{"formula": "AuRu₅Sc₆", "sg": "Immm", "xc": "DFT-r2SCAN", "formation energy [eV per atom]": -0.67}
{"formula": "Sc4IrAg3", "sg": "R-3m", "xc": "DFT-r2SCAN", "formation energy [eV per atom]": -0.50}